Simulation summary

We ran r2SCAN+rVV10 on KInBr$_{2}$ (space group No. 62) and found that its theoretical density is 3.92 g cm⁻³, its decomposition energy ΔE$_{d}$ (compound minus competing phases) is 21 meV/atom and its cohesion energy is 2.97 eV atom⁻¹.
We ran r²SCAN on baddeleyite-type TaON and found that its bulk elastic modulus is 292 GPa.
When (AsCl$_{3}$)(BrCl) (space group No. 1) is calculated with r2SCAN+D4, the theoretical density is 2.57 g cm⁻³ and the decomposition energy ΔE$_{d}$ (compound minus competing phases) is 34 meV/atom.
We ran HSE06 on lithiophilite (LiMnPO$_{4}$) and found that its calculated band gap is 5.4 eV.
When NaAcRe$_{2}$O$_{6}$ (space group No. 31) is calculated with r²SCAN, the formation energy per atom is -2.2 eV atom⁻¹.
We ran r²SCAN on Ba$_{3}$Mn$_{4}$As$_{2}$P$_{4}$ (space group No. 25) and found that its theoretical density is 4.99 g cm⁻³, its decomposition energy ΔE$_{d}$ (compound minus competing phases) is 18 meV/atom and its cohesion energy is 3.96 eV atom⁻¹.
We ran HSE06 on CsNaPbTe$_{2}$ (space group No. 119) and found that its calculated E$_{g}$^dir is 1.46 eV.
When Cs$_{2}$NaCu$_{3}$F$_{12}$ (space group No. 5) is calculated with r²SCAN, the cell volume per atom is 15 Å³/atom.
When Fe$_{7}$Pt$_{2}$Ga (space group No. 65) (double counting: fixed, kelvin: 600) is calculated with PBEsol+DMFT at 600 K with a fixed double counting, the DMFT magnetic-ion character of the band-edge states (lesser of the two edge values, 0 if there is no gap or a broad band defines it) is 0.0 % and the mean long-time local moment on iron in dynamical mean-field theory is 2.1 μB.
We ran PBE on DyNiC$_{2}$ (space group No. 38) and found that its formation energy per atom is -0.3 eV atom⁻¹.
We ran r2SCAN+rVV10 on GdPtCu2Zn2 (space group C2221) and found that its calculated band gap is 0.0 eV.
When Ca$_{2}$ThO$_{4}$ (space group No. 63) is calculated with r2SCAN+rVV10, the magnetization M is 0.0 μ_B/atom.
When RbAlTe$_{2}$O$_{8}$ (space group No. 12) is calculated with HSE06, the calculated E$_{g}$^dir is 3.56 eV.
We ran r2SCAN+rVV10 on CaSb$_{2}$F$_{12}$ (space group No. 148) and found that its theoretical density is 4.02 g cm⁻³, its decomposition energy ΔE$_{d}$ (compound minus competing phases) is 7 meV/atom and its cohesion energy is 4.10 eV atom⁻¹.
We ran r²SCAN on KGd2N2 (space group I4/mmm) and found that its formation energy per atom is -1.1 eV atom⁻¹.
When CdI2-type VCl$_{2}$ is calculated with HSE06, the cell volume per atom is 25 Å³/atom.
We ran PBE on LaYSc$_{2}$O$_{6}$ (space group No. 26) and found that its formation energy per atom is -3.5 eV atom⁻¹.
We ran PBE on ErRh2Cd intermetallic (space group Fm-3m) and found that its theoretical density is 11.22 g cm⁻³, its decomposition energy ΔE$_{d}$ (compound minus competing phases) is -5 meV/atom and its D(E$_{F}$) is 0.58 per eV per atom.
We ran HSEsol on AgZn2AlTe4 (space group I-4) and found that its formation energy per atom is -0.5 eV atom⁻¹.
We ran PBE on TlBiS$_{2}$ (space group No. 166) and found that its calculated E$_{g}$^dir is 0.50 eV. In experiments on TlBiS2 (R-3m), the band gap is 0.4 eV.
We ran r2SCAN+rVV10 on CNCl (space group No. 59) and found that its theoretical density is 1.79 g cm⁻³, its decomposition energy ΔE$_{d}$ (compound minus competing phases) is 460 meV/atom and its cohesion energy is 4.29 eV atom⁻¹.
When HT-LiCoO2 is calculated with PBE, the calculated band gap is 1.0 eV.
When CsLiAs2O6 (space group P1) is calculated with r²SCAN, the calculated band gap is 4.0 eV.
When Co$_{3}$Be$_{4}$As (space group No. 166) is calculated with r²SCAN, the formation energy per atom is -0.1 eV atom⁻¹.